{"formula": "a-InGaZnO4 at a low density of 5.24 g/cm³", "case": "Zn atom (bonded to 3 O; 3.35 Å from the defect) at interstitial H (charge +1; as a hydroxyl; nearest metals In at 2.6 Å, Zn at 2.7 Å, Zn at 2.7 Å, Zn at 2.7 Å and Ga at 3.3 Å)", "xc": "LAK on r2SCAN geometries", "remark": "such values missed their lab check; a learned potential made the glass", "⁶⁷Zn C_Q [MHz]": 53.3}